the gas-phase dissociative electron attachment e⁻ + SnMe3(NEt2) → SnMe3 + NEt2⁻ by B2GP-PLYP-D3(BJ)//ωB97X-D3(BJ) (remark: not checked against measurements) -> thermochemical threshold energy at 0 K 2.08 eV
dissociative (e,2e) reaction of gas-phase TeO3 leading to neutral TeO2 and the O⁺ ion by ωB97M-V//ωB97X-D3(BJ) (remark: not checked against measurements) -> thermochemical threshold energy at 0 K 15.48 eV
gas-phase electron-impact dissociative ionization e + MnCl(CO)4 → MnCl(CO)3⁺ + CO + 2e by PBE0-D3(BJ)//ωB97X-D3(BJ) (remark: not checked against measurements) -> thermochemical threshold energy at 0 K 8.24 eV
gas-phase ion-pair formation e⁻ + BEtCl2 → BCl2⁻ + C2H5⁺ + e⁻ by ωB97M-V//ωB97X-D3(BJ) (remark: not checked against measurements) -> thermochemical threshold energy at 0 K 11.03 eV
the gas-phase dissociative ionization e⁻ + YCl3(NH3) → YCl2(NH3) + Cl⁺ + 2 e⁻ by CCSD(T)//ωB97X-D3(BJ) (remark: not checked against measurements) -> thermochemical threshold energy at 0 K 18.59 eV
gas-phase ion-pair formation e⁻ + MoMeCl → MoCl⁺ + CH3⁻ + e⁻ by PBE0-D3(BJ)//ωB97X-D3(BJ) (remark: not checked against measurements) -> thermochemical threshold energy at 0 K 10.51 eV
the gas-phase dissociative electron attachment e⁻ + AlMe(OSiMe3) → AlMe + OSiMe3⁻ by PBE0-D3(BJ)//ωB97X-D3(BJ) (remark: not checked against measurements) -> thermochemical threshold energy at 0 K 1.46 eV
gas-phase dissociative electron attachment e⁻ + SnMe2(OH)2 → SnMe(OH)2⁻ + CH3 by r2SCAN-D4//ωB97X-D3(BJ) (remark: not checked against measurements) -> thermochemical threshold energy at 0 K 0.42 eV
the gas-phase dissociative ionization e⁻ + RuCl2(CO)2 → RuCl(CO)2 + Cl⁺ + 2 e⁻ by ωB97M-V//ωB97X-D3(BJ) (remark: not checked against measurements) -> thermochemical threshold energy at 0 K 15.80 eV
dissociative (e,2e) reaction of gas-phase MoF(OH) leading to neutral Mo(OH) and the F⁺ ion by PBE0-D3(BJ)//ωB97X-D3(BJ) (remark: not checked against measurements) -> thermochemical threshold energy at 0 K 22.70 eV
gas-phase ion-pair formation e⁻ + AcOtBu → CH3C(O)OC(CH3)2⁺ + CH3⁻ + e⁻, parent molecule: tert-butyl acetate by r2SCAN-D4//ωB97X-D3(BJ) (remark: not checked against measurements) -> thermochemical threshold energy at 0 K 9.80 eV
gas-phase dissociative ionization e⁻ + AlH(NMe2)2 → Al(NMe2)2 + H⁺ + 2 e⁻ by PBE0-D3(BJ)//ωB97X-D3(BJ) (remark: not checked against measurements) -> thermochemical threshold energy at 0 K 17.14 eV
the gas-phase dissociative electron attachment e⁻ + MoCpMe(CO)3 → MoCp(CO)3 + CH3⁻ by r2SCAN-D4//ωB97X-D3(BJ) (remark: not checked against measurements) -> thermochemical threshold energy at 0 K 1.86 eV
EI fragmentation Nb(OH)2 + e⁻ → [OH]⁺ + Nb(OH) + 2e⁻ (gas phase) by PBE0-D3(BJ)//ωB97X-D3(BJ) (remark: not checked against measurements) -> thermochemical threshold energy at 0 K 18.32 eV
the gas-phase dissociative ionization e⁻ + MgClBr → MgBr + Cl⁺ + 2 e⁻ by CCSD(T)//ωB97X-D3(BJ) (remark: not checked against measurements) -> thermochemical threshold energy at 0 K 17.62 eV
e + PtBr3 → Br + PtBr2+ + 2e (dissociative ionization, gas phase) by ωB97M-V//ωB97X-D3(BJ) (remark: not checked against measurements; a ground state's spin is unsure) -> thermochemical threshold energy at 0 K 11.55 eV